First-principles data

| formula | space group | case | theory | remark | result | experiment |
|---|---|---|---|---|---|---|
| GaZn5Ca6(010) | Cmmm, no. 65 | thickness t = 7.6 Å | vdW-DF | - | calculated E_g 0.00 eV | - |
| GaCd2AgTe4 | Pm, no. 6 | - | DFT-HSE06 | - | E_form -0.42 eV per atom | - |
| Rh | Fm-3m | Ir substituting for Rh, 1 in 27 | DFT (LDA) | doubtful: it includes the strain energy of another functional's geometry | energy of substitution -0.08 eV | - |
| Cu2HfSi2 | I4/mmm, no. 139 | - | DFT-PBEsol | without LO-TO splitting | maximum zone-center phonon frequency (no LO-TO splitting) 542 cm⁻¹ | - |
| Zn2SiGeP3Sb | P1, no. 1 | - | DFT-r2SCAN | - | volume 21.3 A^3/atom | - |
| Zn2Cd3SeTe4 | Imm2, no. 44 | - | SOGGA | - | calculated E_g 0.57 eV | - |
| NiAl | P3m1 | - | DFT-PBEsol | - | E_form -0.27 eV per atom | NiAl (Pm-3m): formation enthalpy = -118 kJ/mol |
| Sn3Cu8Sc | P3m1, no. 156 | neutral Cu-site vacancy (V(Cu)) (site 4 of 4), calculated in a cell of 36 atoms | DFT-r2SCAN | - | mean radial displacement of the defect's first coordination shell (positive outward) -0.028 Å; largest displacement magnitude among host-lattice atoms 0.079 Å | - |